With PBEsol, we obtain for Mg substituting for In in Pd3Cu2In (C2/m) (1 in 6) a density of states within about 0.4 eV of the Fermi energy of 0.303 states/eV per atom.
Calculations on TaMnFeSn(1 1 0) surface (F-43m) (thickness t = 6.4 Å) with r2SCAN+rVV10 yield an electron work function of 4.67 eV.